Calculated properties

Within r2SCAN + T-matrix and Boltzmann transport, gallium-site antimony (Sb_Ga) in indium gallium zinc oxide (ZnInGaO₄) in No. 160 (ordered model, neutral, 1e20 defects/cm³, averaged over directions) (remark: this method missed its lab check; the real, disordered material conducts heat much less well; probably a little high, from the phonon mesh; rough, as an atom is too loosely held to be harmonic) is found to have a κ_L reduction at 300 K of 42 % and a defect contribution to the thermal resistivity at 300 K of 30 m K/kW.

Within HSE06 ΔSCF on r2SCAN+rVV10 geometries, an N atom (bonded to 2 C and Si, and to Si of the surface) of intact adsorbed SiMe3(NMe2) on unpassivated silicon (100) in the p(2×2) tilted-dimer structure (coverage 0.85 per nm²) (remark: not checked against measurements) is found to have a ΔBE(N 1s) vs. N bonded to 2 C and 1 Si in Me3SiNMe2(g) of 1.72 eV.

A Hf atom (in C12H16HfN; bonded to N and 10 C, and to O of the surface) of the adsorbed product of the step O-Hf(MeCp)2(OMe)* + NH3 → O-Hf(MeCp)2(NH2)* + MeOH (earlier: Hf(MeCp)2Me(OMe) binds at O-H and loses Me as CH4) on α-cristobalite SiO₂(101) with 4.9 Q³ silanols/nm² (coverage 0.61 per nm²) was studied in r2SCAN ΔSCF on r2SCAN+rVV10 geometries (remark: its lab check passed, but had no case like this; its calibration, in a metal, may not carry over; the product may have lower forms; less sure for a transition metal in a compound), where its Hf 4f7/2 XPS binding energy referred to the vacuum level of the surface before adsorption and calibrated to a single measured peak equals 21.60 eV.

Within RPBE on rescaled r2SCAN geometries, N trapped at a vacancy in Mo in Im-3m (N next to 5 Mo) (remark: not checked against measurements) is found to have an E_b of interstitial N to the vacancy (no ZPE, E_b > 0 for attraction) of 1.84 eV and a zero-point-corrected vacancy binding energy E_bind of interstitial N (ZPE from r2SCAN, positive when binding is favorable) of 1.84 eV.

a free-standing (112) slab of tetragonal (P42/nmc) Hf₀.₅Zr₀.₅O₂ with 8 cation layers (indexed on a 3.6 × 3.6 × 5.2 Å cell, Hf and Zr in alternate planes, with 3 HF taken up on each face per 37 Å² cell) was studied in r2SCAN+rVV10 (remark: not checked against measurements; it may have no barrier to the lower form; only metastable), where its percentage change from bulk in the separation of cation layers 1 and 2 (labelled from the surface inwards, mean of upper and lower faces) equals -5.3 %, its percentage change from bulk in the separation of cation layers 2 and 3 (labelled from the surface inwards, mean of upper and lower faces) equals 5.7 %, its percentage change from bulk in the separation of cation layers 3 and 4 (labelled from the surface inwards, mean of upper and lower faces) equals -0.5 % and its percentage change from bulk in the separation of cation layers 4 and 5 (labelled from the surface inwards, mean of upper and lower faces) equals 1.5 %.

The reaction O-H* + HfCl4 → O-HfCl3* + HCl at a full inhibitor layer of trimethoxy(phenyl)silane (bound by SiPh(OMe)3 + H* → SiC8H11O2* + CH4O; 2.5 per nm²), less one molecule per cell, on amorphous HfO₂ surface bearing 6.7 OH groups per nm² (1.19 nm² cell, gas at 10 Pa) was studied in transition-state theory on optB88-vdW//r2SCAN+rVV10 (remark: not checked against measurements; one patch of a glass that a learned potential made; the reference layer relaxed to a lower form; with estimated vibrations), where its log10 of the net rate per site in s⁻¹ at 150 °C, for this reaction in the absence of competing ones equals -7.5, its log10 of the net rate per site in s⁻¹ at 250 °C, for this reaction in the absence of competing ones equals -3.5 and its log10 of the net rate per site in s⁻¹ at 350 °C, for this reaction in the absence of competing ones equals -0.9.

Within HISS, interstitial H near the interface of pseudomorphic Si0.5Ge0.5 on Si(001) (1.4 Å into the Si from interface 1, bonded to 2 Si at charge +1, bonded to 1 Si at charge -1) (remark: one site in one model; the same calculation in HSE06 missed its lab check) is found to have a +1/-1 trap level above the Si₀.₅Ge₀.₅ valence band edge of 0.44 eV.

Within transition-state theory on optB88-vdW//r2SCAN+rVV10, the reaction RuO4 → RuO3* + O* at a full inhibitor layer of butylphosphonic acid (bound by BuPO3H2 → PC4H10O3* + ½ H2; 5.6 per nm²), less one molecule per cell, on bare TiN(100) (1.78 nm² cell, gas at 10 Pa) (remark: not checked against measurements; a surface atom is drawn up, over an unknown barrier; from a constrained structure, not a true saddle; its electronic state is in doubt; the adsorbed precursor is ionized, so this holds only at about one per cell; with estimated vibrations) is found to have a log10 of the net rate per site in s⁻¹ at 150 °C, for this reaction in the absence of competing ones of 4.3, a log10 of the net rate per site in s⁻¹ at 250 °C, for this reaction in the absence of competing ones of 4.3 and a log10 of the net rate per site in s⁻¹ at 350 °C, for this reaction in the absence of competing ones of 4.2.

the aqueous species Ga(C₄H₅O₆)(H₂O)₅²⁺ (octahedral, singlet, ligand bound by 1 carboxyl O, protonated at alcohol O ×2 and carboxyl O; ligand, in any protonation state: L-tartrate) was studied in ωB97M-V/SMD//B3LYP-D4 with no outer waters, where its Ga partial atomic charge (IAO) equals 1.39 e, its intrinsic atomic orbital charge on the L-tartrate ligand equals -0.50 e, its mean IAO partial charge on the H₂O ligands equals 0.22 e and its charge of the most positive hydrogen atom in the intrinsic atomic orbital basis equals 0.457 e.

Within PBEsol, Sc at the Σ7 (21-30)[0001] symmetric tilt grain boundary in hcp Ru (one solute atom per 0.61 nm²) (remark: only its sign in r2SCAN was checked against measurements; the host has moments that may be an artifact) is found to have a Rice-Wang change in work of separation per solute atom, solute left in its as-cleaved position (negative if embrittling) of -0.05 eV.

A vacancy of Ge in zinc-blende SiGe in F-43m (an ordered alloy, charge -1, spin 1/2, about Cs symmetry, nucleus: Ge with 4 Si at 2.40 to 2.46 Å, 2.46 Å from the atom with the most spin) was studied in DD-PBE0 on HSE06 geometries (remark: a lower, rearranged state exists; the state is in doubt; the ground state is unsure), where its spin density integrated over the atom's Voronoi cell equals 0.051 electrons.

Within HSE06, an aluminum vacancy (V_Al) in alpha-alumina (charge +2, spin 3/2, about C1 symmetry, nucleus: Al with 6 O at 1.82 to 2.00 Å, 3.49 Å from the atom with the most spin) (remark: a lower, rearranged state exists; the state is in doubt; the isotropic part lacks core polarization) is found to have a ²⁷Al principal hyperfine constant A_ii (smallest in magnitude) of -8.21 MHz, an aluminum-27 A-tensor principal value ranked second by magnitude of -9.52 MHz and a ²⁷Al principal hyperfine constant A_ii (largest in magnitude) of -9.58 MHz.

Within PBE0-D3(BJ)/SMD//B3LYP-D4 with no outer waters, the aqueous equilibrium [Fe(H2O)6]³⁺ + C3H3NS ⇌ [Fe(C3H3NS)(H2O)5]³⁺ + H2O (ligand, in any protonation state: thiazole) (remark: the same calculation in ωB97M-V/SMD missed its lab check; the method's mean absolute error on like measurements is 8.8 log units) is found to have a log K for binding at 25 °C of 2.0.

Within PBE0-D3(BJ) on r2SCAN+rVV10 geometries, the reaction Al-N + NH3 → Al-NH2 + H-N of one molecule with one Al-N bond in amorphous AlN (mean over 3 typical bonds) (remark: the same calculation in r2SCAN+rVV10 missed its lab check on reaction energies; a learned potential made the glass; the search is unsure in glasses with a metal; many such bonds gave no path; at some sites the attacked bond doesn't fully break; at some sites it includes a lasting rearrangement of the glass) is found to have a reaction energy ΔE referenced to the isolated molecule and the bare glass, negative if favorable of 1.87 eV.

The etch step (*N)2(*NH)TiF + HF(g) + H2O(g) → (*N)2TiF2···*NH2 + H2O(g) (HF adding across the Ti-N back bond (to *NH), with H2O as the proton's relay; Ti in place of the reacting Si atom) on β-Si₃N₄(0001) surface with 6.0 NH₂ groups and 6.0 NH groups per nm² (1.50 nm² cell) was studied in transition-state theory on HSE06-D3(BJ)//r2SCAN+rVV10 with a CCSD(T) cluster correction (remark: r2SCAN+rVV10 missed its lab check on barriers; a lower path may exist), where its decadic logarithm of the barrier-crossing rate constant in s⁻¹ from the adsorbed state at 25 °C equals -1.9, its decadic logarithm of the barrier-crossing rate constant in s⁻¹ from the adsorbed state at 250 °C equals 4.2 and its decadic logarithm of the barrier-crossing rate constant in s⁻¹ from the adsorbed state at 600 °C equals 7.5.

Within r2SCAN+rVV10, Cu5 cluster on Ag(111) (lowest heaped or upright form) is found to have a shortest Cu-Cu distance in the cluster of 2.30 angstrom, a d_min to surface Ag of 2.55 angstrom, a sum of the Bader charges of the cluster atoms of 0.16 e, a net spin magnetisation of the cluster by Hirshfeld partitioning of 0.0 μ_B and a cluster–substrate binding energy excluding the relaxation of the detached cluster (positive = bound) of 6.82 eV.

An O atom (bonded to 3 Hf at 2.02 to 2.16 Å; 2.7 Å from the defect's centre; 4.4 Å into the monoclinic HfO2(010) from the electrode's outer plane) at C on O's site (2.2 Å into the monoclinic HfO2(010) from the electrode's outer plane) in a stack of MIM structure with a monoclinic HfO₂(010) dielectric, TiN(001) electrodes and 3.7 × 10¹⁴ cm⁻² of excess O was studied in r²SCAN (remark: one small model of the interface), where its Bader charge on O in the ground state equals -1.30 e and its number of screening electrons drawn onto the core-hole atom in states within roughly 1 eV of the Fermi energy equals 0.00.

Within RPBE, a Si_2O≡Si• defect near the interface of the Al-doped HfO₂/SiO₂/Si(001) stack (0.5 Å into the Si from interface 1, the upper (001) face of Si against SiO2, total charge 0, reaction: Si• + H2 → Si-H + H) (remark: one path at one site in one model; the same calculation in HSE06 missed its lab check) is found to have an E_IS − E(DB⁰) − E(H₂, gas) of 0.17 eV, an energy of the transition state with respect to the neutral dangling bond plus free H₂ of 1.22 eV and a ΔE of reaction, isolated reactants to isolated products of 1.10 eV.

GaN (wurtzite), Sc content 25% of cation sites ((0001) film at -2% biaxial strain, one quasi-random Ga36Sc12N48 cell) was studied in r2SCAN+rVV10 (remark: not checked against measurements), where its c-axis longitudinal speed of sound under open-circuit conditions equals 7.70 km s⁻¹.

Within r2SCAN+rVV10, SiH₃/Ir(111), clean surface (coverage 0.98 per nm², intact) (remark: at best metastable, as a reacted form is lower in r2SCAN+rVV10) is found to have an adsorption-induced deformation energy of the surface of 0.05 eV, an adsorbate strain energy (distortion/interaction analysis) of 0.04 eV, a ΔE_int of the deformed adsorbate and slab of -2.96 eV, a nonlocal dispersion contribution to the adsorption energy of -0.24 eV, a ΔZPVE upon adsorption of 0.09 eV and a highest harmonic wavenumber of the adsorbate of 2163 cm^-1.

Within r2SCAN with semicore states, an O atom (bonded to 3 In and 1 Zn at 1.96 to 2.28 Å) in amorphous In-Ga-Zn oxide (In:Ga:Zn = 5:1:3) (defect-free, quenched sample 1) (remark: such values missed their lab check; a learned potential made the glass) is found to have a ¹⁷O quadrupole coupling constant (C_Q) of -2.10 MHz.

an additional F atom in a-Ru₅₀Ta₅₀ (mean over cells, no tunneling) was studied in PBEsol + harmonic transition-state theory on rescaled r2SCAN geometries and vibrations (remark: not checked against measurements; a saddle's energy may be too low, if the glass itself settled; for H in metallic glasses such barriers are mostly above the measured ones; a learned potential made the glass; may be off by several orders of magnitude), where its log₁₀[D(25 °C)/(m²/s)] equals -34.8, its log₁₀[D(100 °C)/(m²/s)] equals -29.1 and its log₁₀[D(400 °C)/(m²/s)] equals -19.1.

the gas-phase dissociative ionization e⁻ + Ir(acac)(CO) → Ir(CO)⁺ + acac + 2 e⁻ (acac: acetylacetonato) was studied in r2SCAN-D4//ωB97X-D3(BJ) (remark: not checked against measurements), where its thermodynamic threshold energy at 0 K equals 12.46 eV.

the reaction CHCHCHCHCHCHCHC* → CHCHCHCH* + CHCHCHC* on Al-terminated θ-CuAl2(001) was studied in RPBE//rev-vdW-DF2 (remark: not checked against measurements), where its reaction energy at infinite separation of the adsorbed species equals 0.57 eV.